Computed values

1. MnSc2Se2S2 (Imma), (101) surface: r2SCAN γ_surf 0.72 J/m2
2. LaV₃O₉ (C222₁, No. 20): r2SCAN ρ_calc 3.44 g/cm^3, decomposition energy (negative if stable) 28 meV atom⁻¹, cohesive energy per atom 6.15 eV/atom
3. CaMg₂N₂ (P3̄m1, No. 164): diffusion Monte Carlo on cohesion (with LDA's fixed nodes) DMC cohesive energy 3.89 eV/atom
4. CoTe (P6₃/mmc, No. 194): r2SCAN heat of formation -0.04 eV/atom; vs observed: formation enthalpy -0.195 eV/atom (NiAs type, 298 K)
5. KMo₂(P₂O₇)₂ (P1̄, No. 2): r2SCAN+U bulk modulus B0 63 GPa
6. InGeSe (R-3m): r2SCAN+rVV10 bulk modulus B0 35 GPa
7. ZnTi6N4 (Cmcm), (130) surface: r2SCAN workfunction 3.50 eV
8. wolframite NiWO₄: r2SCAN+DMFT at 600 K DMFT fractional weight of one magnetic ion species in the states at the poorer gap edge 7 %
9. β-MgSO₄: derived from diffusion Monte Carlo on cohesion (with LDA's fixed nodes) and from the RPA on formation and cohesion (on r2SCAN's orbitals) RPA underestimation of the cohesive energy 0.27 eV/atom
10. TbFe4Al8 (I4/mmm), (111) surface: r2SCAN γ_surf 1.79 J/m2
11. CaCN₂ (R3̄m, No. 166): the RPA on formation and cohesion (on r2SCAN's orbitals) E_coh (RPA) 5.46 eV/atom, ACFDT-RPA formation energy -0.91 eV/atom; vs observed: formation enthalpy -85 kcal/mol, or -0.921 eV/atom (298 K)
12. roquesite (CuInS₂): AFQMC on cohesion (against r2SCAN) cohesive energy correction ΔE_coh from AFQMC 0.05 eV/atom
13. Y₂MgZrO₆ (P2₁/c, No. 14): r2SCAN V/N 12.2 Å3/atom
14. Hf3AsN (Cmcm): r2SCAN V/N 16.0 Å3/atom
15. Mg₈V₅O₁₆ (P1, No. 1): r2SCAN+U V/N 10.1 Å3/atom
16. Mg₂AsF (P2₁/m, No. 11): HSE06 computed lowest direct bandgap 1.80 eV
17. CaHfN₂ (R3̄m, No. 166): r2SCAN V/N 13.0 Å3/atom
18. CaV₂O₆ (C2/m, No. 12): G₀W₀@r2SCAN computed spin-orbit-corrected G0W0 minimum direct gap 5.20 eV, computed difference between the direct and fundamental band gaps (G0W0+SOC) 0.06 eV
19. AlF3 (Pm-3m): HSE06 computed bandgap 10.12 eV; vs observed: AlF3 (R-3c): band gap 11.0 eV (approximate value)
20. Ba₁₀Gd₂Y₃Cu₁₅O₃₅ (P2/m, No. 10): r2SCAN V/N 13.3 Å3/atom
21. TiP (I4₁md, No. 109): r2SCAN heat of formation -1.13 eV/atom; vs observed: TiP (hexagonal, P63/mmc): formation enthalpy -283 kJ/mol (298 K)
22. ZnNi₂O₄ (I4₁/a, No. 88): r2SCAN ρ_calc 5.99 g/cm^3, decomposition energy (negative if stable) -36 meV atom⁻¹, cohesive energy per atom 4.44 eV/atom
23. ordered Mg₀.₅Zn₀.₅S (P4̄m2, No. 115): G₀W₀@r2SCAN computed minimum direct gap minus fundamental gap from G0W0, excluding exciton binding 0.00 eV
24. (100) Zr₂NiP surface (P2₁/m, No. 11), treated as non-magnetic: r2SCAN workfunction 4.06 eV
25. ScAsTe (P4/nmm): r2SCAN+rVV10 rigidity modulus 41 GPa, Young's modulus of elasticity 105 GPa
26. AlPO₄ (P2₁, No. 4): r2SCAN magnetization M 0.00 μB/atom
27. CuAlSnSe₄ (I4̄, No. 82): r2SCAN+rVV10 ρ_calc 5.07 g/cm^3, decomposition energy (negative if stable) 11 meV atom⁻¹, cohesive energy per atom 3.76 eV/atom
28. HgZn₂S₃ (Fdd2, No. 43): G₀W₀@r2SCAN, before the exciton computed G₀W₀ quasiparticle gap (excitonic effects neglected) 2.31 eV
29. NaCaBN₂ (I4̄m2, No. 119): r2SCAN V/N 17.6 Å3/atom
30. (001) La₂Ni₄AlSi₃ surface (P4̄m2, No. 115), treated as non-magnetic: r2SCAN γ_surf 1.61 J/m2
31. FeB-type YCu: r2SCAN rigidity modulus 25 GPa, Young's modulus of elasticity 68 GPa
32. ceria (CeO₂): the RPA on a second structure type (on r2SCAN's orbitals) relative energy ΔE of the rutile-type structure (RPA) 211 meV atom⁻¹, magnitude of the RPA total-energy difference relative to the rutile phase 211 meV atom⁻¹